Zn4Ga2O7 (space group P63/mmc) / r²SCAN (remark: with a line 71% as strong at 561 cm⁻¹) / frequency ω of the phonon with the highest Raman intensity: 649 1/cm
rubidium sulfide (Rb₂S) (space group Pnma, orthorhombic) / rev-vdW-DF2 (remark: with a line 100% as strong at 172 cm⁻¹) / frequency ω of the phonon with the highest Raman intensity: 58.6 1/cm